* ordered GeSe0.25S0.75 [No. 2], interstitial phosphorus atom (P_i), ordered alloy, under the most favorable growth conditions for the defect, Δμ_P = -0.09 eV relative to the elemental phase: r2SCAN+rVV10 with HSE06 band edges (remark: a lower state may be missing; not checked against measurements) formation energy (charge +3, Fermi level at VBM) 1.43 eV, formation energy (charge +2, Fermi level at VBM) 1.57 eV, formation energy (charge +1, Fermi level at VBM) 1.66 eV, formation energy (charge 0, Fermi level at VBM) 1.94 eV, formation energy (charge -1, Fermi level at VBM) 2.04 eV, formation energy ΔE_f with the Fermi level at the center of the bandgap 1.23 eV